At the DFT (r2SCAN) level, MnZn$_3$ (No. 194) shows a bulk modulus of 94 GPa.

At the DFT (r2SCAN) level, SrCu$_3$O$_4$ (No. 223) shows a bulk modulus of 155 GPa.

According to r²SCAN+rVV10, Sb$_2$O$_3$Cl$_3$ (No. 155) has a bulk modulus of 45 GPa.

At the r²SCAN+rVV10 level, AgIr$_2$Te$_4$ (No. 164) shows a bulk modulus of 73 GPa.